r2SCAN meta-GGA run on B19 PtV, (001) surface, Pt-terminated, with V beneath finished: site-projected magnetic moment of the outermost V atoms = 1.75 μB